DFT results

[SevenNet-l3i5 (machine-learned potential)] MgTiSnO5 in Cmc21: cell volume per atom = 12.6 Å³/atom
[PBE+D3(BJ)] monoclinic ordered W0.75Mo0.25S2 in Cm, monoclinic: cell volume per atom = 17.3 Å³/atom